DFT results

1. aqueous conversion of [Co(C7H6N2)(H2O)5]²⁺ (octahedral, quartet, ligand bound by 1 ring N, protonated at ring N) to [Co(C7H6N2)(H2O)4]²⁺ (trigonal bipyramidal, quartet, ligand bound by 1 ring N, protonated at ring N), balanced by liquid water; ligand, in any protonation state: benzimidazole: PBE0-D3(BJ)/SMD//B3LYP-D4 with no outer waters (remark: not checked against measurements) ΔG⦵ at 25 °C 13.6 kJ/mol
2. rubidium–cesium neutral-atom pair in isolation, head-on approach along the lowest potential curve found, at the stated c.m. energy: scalar-relativistic r²SCAN (remark: not checked against measurements) distance of closest approach r$_0$ at E = 1 eV 2.865 Å, distance of closest approach r$_0$ at E = 3 eV 2.462 Å, distance of closest approach r$_0$ at E = 10 eV 2.048 Å, distance of closest approach r$_0$ at E = 30 eV 1.682 Å, distance of closest approach r$_0$ at E = 100 eV 1.292 Å, distance of closest approach r$_0$ at E = 300 eV 0.972 Å